crystal	space group	case	method	remark	result
added Ru atom in a-WO3	-	charge +3, mean over cells' lowest sites	r2SCAN	a learned potential made the glass	Bader effective charge of Ru, positive for electron loss 1.75 e; total magnetization 3 Bohr magnetons
m-zirconia	-	La at the Zr position adjacent to Ta at the Zr position, charge -1, spin 1/2, about C1 symmetry, nucleus: Zr with 7 O at 2.05 to 2.27 Å, 3.41 Å from the atom with the most spin	HSE06	hardly checked against measurements for such a metal; the isotropic part is numerically unsure by about 3 MHz; the isotropic part lacks core polarization	A(⁹¹Zr) principal value (smallest in magnitude) -11.5 MHz; intermediate-magnitude principal value of the ⁹¹Zr hyperfine tensor -12.9 MHz; ⁹¹Zr hyperfine interaction tensor eigenvalue of greatest magnitude -13.6 MHz
SiO2 on the polar planes of GaN	-	N atom (bonded to 4 Ga at 1.89 to 2.01 Å; 2.8 Å from the defect's centre; 1.4 Å into the GaN from the interface at the Ga face (0001) of GaN) at an O vacancy with added F (charge 0; spin moment 1 μB; 1.0 Å into the amorphous SiO2 from the interface at the Ga face (0001) of GaN) in a stack	r2SCAN ΔSCF on HSE06 geometries	atoms' shifts narrowly missed their lab check; one small model of the interface; the mean of any spin-split line	N 1s core-level shift relative to the mean binding energy inside defect-free GaN -0.22 eV
Dy2O3	Ia-3	interstitial Pt	r2SCAN with HSE06 band edges	a lower state may be missing; such peaks were too low in GaN	photoluminescence peak energy for radiative recombination of a conduction-band electron with the defect in charge state +2 1.11 eV